DFT results

[PW91] La4Hf3TiO14 (lanthanum hafnium titanium oxide) (R-3m): formation energy from the elements = -3.59 eV atom⁻¹
[DFT (r2SCAN)] (100) FeB-type HfSi surface (Pnma), d_slab = 3.4 Å: N(E) within ~0.2 eV of E_F = 0.799 states/eV per atom